Calculated properties

HF-assisted hydrolysis of the Ge–Ge bond in the germanium cluster model GeH2(GeH3)-GeH3 in aqueous solution (3 more waters included explicitly, 1 mol dm⁻³ etchant, proceeds directly with no adduct) was studied in LC-ωPBE-D3(BJ)/SMD//B3LYP-D4 (remark: this method missed its lab check; the change with temperature is unreliable; ωB97M-V's barriers for Ge and SiGe are far above those from measured etch rates), where its base-10 logarithm of the per-bond Eyring rate in s⁻¹ at 80 °C and an etchant concentration of 1 mol L⁻¹ equals -14.7.